(0001) face of beta-Si3N4 carrying 6.0 NH2 sites and 6.0 NH sites per nm², band of the symmetric N-H stretch of weakly hydrogen-bonded NH2 bonded to Si (5 modes per cell) at the reacting site before the step N-H* + Hf(NEtMe)4 → N-Hf(NEtMe)3* + HNEtMe, A_cell = 1.5 nm²
functional: r2SCAN+rVV10
mean bond length ⟨r⟩ of the stretching bonds: 1.011 Å
longitudinal interatomic force constant (Cartesian IFC) of the bond: 41.8 eV/Å²
hydrogen-bonding distance r(H···N): 2.24 Å

α-cristobalite SiO2(101) with a single-silanol density of 4.9 nm⁻², band of the O-H stretch of OH bonded to Hf and Si (one mode per cell) at the reacting site before the step Hf-O-H* + SiH3(NiPr2) → Hf-O-SiH3* + HNiPr2 (earlier: HfCl4 binds at O-H and loses Cl as HCl, then H2O replaces the grafted group's Cl with OH, releasing HCl (three times)), A_cell = 1.6 nm²
functional: rev-vdW-DF2
mean bond length ⟨r⟩ of the stretching bonds: 0.979 Å

bare Si(001)-2×1, band of the Si-H stretch of SiH3 bonded to Si (the higher in wavenumber of 2 such; one mode per cell) at the reacting site after the step Si2H6(g) → Si2H5* + H* (at the two atoms of one dimer (bare Si and bare C)), A_cell = 2.4 nm²
functional: r2SCAN+rVV10
remark: the product may have lower forms
mean bond length ⟨r⟩ of the stretching bonds: 1.486 Å
longitudinal interatomic force constant (Cartesian IFC) of the bond: 16.4 eV/Å²

Ge(100)-(2×1), with one H on each dimer atom, band of the Ge-H stretch of GeH bonded to three Ge (4 modes per cell) at the reacting site after the step Ge-H* + Hf(NEtMe)4 → Ge-Hf(NEtMe)3* + HNEtMe, 1.3 nm² cell
functional: rev-vdW-DF2
remark: the product may have lower forms
mean bond length ⟨r⟩ of the stretching bonds: 1.561 Å

hydroxylated m-HfO2(-111) with 2.3 terminal and 2.3 bridging OH groups per nm², band of the symmetric C-H stretch of CH2 bonded to C and S (one mode per cell) at the reacting site after the step OH* + EtSH → SEt* + H2O, A_cell = 1.3 nm²
functional: r2SCAN+rVV10
remark: the product may have lower forms
mean bond length ⟨r⟩ of the stretching bonds: 1.093 Å
longitudinal interatomic force constant (Cartesian IFC) of the bond: 30.1 eV/Å²

hydroxylated α-Al2O3(0001), with 15.3 bridging OH per nm², band of the Si-O stretch of O bonded to two Al and Si (mixed with the skeletal bend at Si bonded to three C and O; one mode per cell) at the reacting site after the step O-H* + SiMe3Cl → O-SiMe3* + HCl, 1.4 nm² cell
functional: HSE06-D3(BJ)
remark: the product may have lower forms
mean bond length ⟨r⟩ of the stretching bonds: 1.653 Å